formula, symmetry, system, functional, density of states within about 0.4 eV of the Fermi level [states/eV per atom]
Zr3AlN2, "P6_3/mmc, hexagonal", "O_N center, sublattice concentration 1/12", LDA, 0.422